First-principles data

* Mg2AsSbO6 (R-3): r²SCAN mean electron mass 0.44 electron masses